Simulation summary

In2Ga3AlSb6 (P3m1, No. 156), +1% biaxial strain in the (0001) plane, other dimensions held by r2SCAN → ⟨dNN⟩ 2.707 angstrom, d_min(Al–first shell) 2.685 angstrom, longest Al–neighbour distance in the first coordination sphere 2.719 angstrom